First-principles data

Si replacing O in bixbyite scandium oxide was studied in DD-RSH-CAM, where its distance from the Si atom to its nearest neighbour, O (charge 0) equals 1.76 Å, its displacement of the Si atom from the lattice site (charge 0) equals 1.19 Å, its distance from the Si atom to its nearest neighbour, O (charge -1) equals 1.90 Å, its displacement of the Si atom from the lattice site (charge -1) equals 1.08 Å, its distance from the Si atom to its nearest neighbour, Sc (charge -2) equals 2.38 Å and its displacement of the Si atom from the lattice site (charge -2) equals 0.75 Å. Within ωB97M-V/SMD//B3LYP-D4, the aqueous cleavage of the Hf-O bond of Hf(OH)2F-OHf(OH)3 (a cluster model of HfO2) by H2O2 (keeping its O-O bond) (3 further explicit waters, etchant at 1 mol/L, a path on which the metal first binds the new group) (remark: this method missed its lab check; the metal has fewer neighbors than in many solids, so may react far more easily than its film; the metal may hold too few waters; ωB97M-V's barriers on metals are below measured ones; forms with a further bridge, which can be much lower, were left out) is found to have a gas-phase electronic part of the Gibbs energy barrier at 25 °C of 75.6 kJ/mol, a continuum solvation part of the Gibbs energy barrier at 25 °C of -12.8 kJ/mol, a zero-point part of the Gibbs energy barrier at 25 °C of 1.3 kJ/mol, a thermal enthalpy part of the Gibbs energy barrier at 25 °C of -2.2 kJ/mol and an entropic (-TΔS) part of the Gibbs energy barrier at 25 °C of 2.5 kJ/mol.